Calculated properties

[HISS] Si dangling bond with two Ge back bonds and one Si back bond near the interface between a HfO2/SiO2 stack and Si0.75Ge0.25(001) strained to the Si lattice constant, 0.6 Å into the Si0.75Ge0.25 from interface 4, the lower (001) face of Si0.75Ge0.25 against SiO2, total charge +1, reaction: Si-H + H on an anion → bare Si + H2 (remark: one path at one site in one model; an end point may not be fully relaxed; the same calculation in HSE06 missed its lab check): initial state (IS) energy with the zero set at the noninteracting neutral dangling bond, gas-phase H2 and Si0.75Ge0.25 valence-band-edge hole = 0.35 eV, saddle-point energy referenced to the lone neutral dangling bond, a free H2 molecule and a hole at the Si0.75Ge0.25 VBM = 0.92 eV